PBEsol gives a freestanding sheet of NiGaS₂BrCl a calculated bandgap energy of 0.00 eV.
HSE06@PBE predicts that rhombohedral potassium niobate [R3m] has a calculated bandgap energy of 4.29 eV.
PBE+D3(BJ) predicts that a freestanding sheet of 1T-tin diselenide (1L nanosheet) has a calculated bandgap energy of 0.76 eV. Experiment gives bulk SnSe2 (CdI2 type, P-3m1) a band gap of 1.03 eV (single crystal, 77 K, indirect, forbidden transitions, phonon energy ignored, optical absorption edge).
PBE gives chalcopyrite copper gallium diselenide(110) (film 4.0 angstroms in thickness) a calculated bandgap energy of 1.88 eV. As measured, bulk CuGaSe2 (chalcopyrite, I-42d) has a band gap of 1.68 eV.